At the HSE06 on r2SCAN geometries level, an In atom (bonded to 6 O at 2.10 to 2.31 Å) in amorphous phase of In-Ga-Zn-O with 5:1:3 cation stoichiometry (defect-free, melt-quenched sample 3) (remark: such values missed their lab check, which had only other elements; a learned potential made the glass) shows a quadrupole coupling C_Q of ¹¹⁵In of -237 MHz.

According to r2SCAN with half a core hole, an O atom (of a hydroxyl; neighbours Zn at 1.96 Å (which has 4 O), Zn at 2.14 Å (5 O), Ga at 2.30 Å (6 O); H at 0.983 Å; 0.98 Å from the defect) at interstitial H (charge +1; as a hydroxyl; nearest metals Ga at 2.5 Å, Zn at 2.5 Å, Zn at 2.7 Å, Ga at 2.8 Å and Ga at 3.0 Å) in a-InGaZnO4 (1 eV broadening, energies calibrated against the measured ZnO peak) (remark: such values missed their lab check; a learned potential made the glass; includes a lasting rearrangement of the glass) has an onset of the O K-edge absorption (where the cross-section reaches 0.25 Mb) of 533.73 eV, a centroid of the O K-edge absorption (over 528 to 548 eV) of 540.20 eV, a peak energy of the O K-edge absorption (1st of 3 peaks) of 536.2 eV, a peak energy of the O K-edge absorption (2nd of 3 peaks) of 540.2 eV and a peak energy of the O K-edge absorption (3rd of 3 peaks) of 544.8 eV.

At the HSE06 on r2SCAN geometries level, an H atom (of a hydroxyl; nearest O at 1.060 and 1.33 Å; its O has Zn at 1.95 Å (which has 4 O), In at 2.21 Å (6 O), In at 2.21 Å (5 O)) at interstitial H (charge -1; as a hydroxyl; nearest metals Zn at 2.2 Å, In at 2.4 Å, Zn at 2.5 Å, In at 2.6 Å and Zn at 2.6 Å) in In-Zn-O in the amorphous phase (In:Zn at. ratio 1:3) (remark: such values missed their lab check, which had only other elements; a learned potential made the glass; it may ionize in a larger cell; metals trap two of the electrons, and in HSE06 such forms are almost never as stable as charge +1; includes a lasting rearrangement of the glass) shows a quadrupole coupling C_Q of ²H of 0.091 MHz and a field-gradient asymmetry η of 0.15.

At the DFT (r2SCAN) level, SiO2 (silicon(IV) oxide) (P3121, No. 152) (low-quartz structure, tension ∥ [2-1-10], all other σij = 0) shows a lowest phonon frequency (over a small supercell's wavevectors without the translations, negative if imaginary, at 22.5% tensile strain) of 1.18 THz, a lowest phonon frequency (over a small supercell's wavevectors without the translations, negative if imaginary, at 30% tensile strain) of -1.56 THz and a lowest phonon frequency (over a small supercell's wavevectors without the translations, negative if imaginary, at 32.5% tensile strain) of -1.76 THz.

At the r2SCAN+rVV10 level, CF4 adsorbed on hydroxylated monoclinic HfO2(-111), with 2.3 terminal OH, 2.3 bridging OH and 2.3 H2O per nm² (coverage 0.76 per nm², intact) (remark: not checked against measurements) shows an adsorption energy (negative if bound) of -0.34 eV.

According to PBEsol ΔSCF on r2SCAN+rVV10 geometries, a Si atom (in SiH; bonded to H, and to 3 Ir of the surface; one of 2 alike) of reacted Si2H6 (split into H2Si2 (on Ir) and 4 × H (on Ir)) on bare Ir(111) (coverage 0.98 per nm²) (remark: its lab check passed, but had no case like this; other products may be lower) has a core-level Si 2p3/2 binding energy (from the Fermi level, calibrated to one measured line) of 99.91 eV.

According to DFT (r2SCAN), Re_Ru in Ru (elemental ruthenium) (P63/mmc, No. 194) has a relaxation volume (216-site supercell) of 1.2 Å³, a distance from the defect atom to the nearest Ru atom of 2.64 Å and a Bader charge of the Re defect atom of 0.35 e.

At the HSE06 on r2SCAN geometries level, an O atom (bonded to 4 In; 3.88 Å from the defect) at interstitial H (charge -1; as a hydroxyl; nearest metals In at 2.5 Å, Ga at 2.5 Å, In at 2.6 Å, In at 2.6 Å and In at 2.9 Å) in In-Ga-O in the amorphous phase (In:Ga at. ratio 2:1) (remark: such values missed their lab check; a learned potential made the glass; it may ionize in a larger cell; metals trap two of the electrons, and in HSE06 such forms are almost never as stable as charge +1; includes a lasting rearrangement of the glass) shows a quadrupole coupling C_Q of ¹⁷O of -2.63 MHz.